Calculated properties

A15 Nb3Os (Pm-3n), r2SCAN structure by LAK → product ρλ of resistivity and mean free path (constant mean free path) 10.9 ×10⁻¹⁶ Ω m²